First-principles data

tetragonal Rb2HgGeSe4 (#82), (100) surface, slab thickness = 11.6 Å
functional: HSE06
EA: 3.58 eV

Ti3Te4, (110) thin film, ~7 Å thick
functional: TASK
EA: 4.13 eV

trigonal MnPbTeO6 (#149), (11-20) surface, slab thickness = 5.1 Å
functional: HSE06
remark: not the ground state
EA: 4.91 eV

Na4SnSe4 (P-421c), (001) surface, 3.6 Å film
functional: WC
EA: 3.72 eV